Task: estimate the ωB97M-V//ωB97X-D3(BJ) result for gaseous AsCl2(hmds) (name: (bis(trimethylsilyl)amino)dichloroarsine).
Answer: N 2p AO contribution to the ionized MO (vertical ionization) 56 %, C 2p AO contribution to the ionized MO (vertical ionization) 23 %, Cl 3p AO contribution to the ionized MO (vertical ionization) 10 % and RMS radius of the vertically ionized orbital 2.2 Å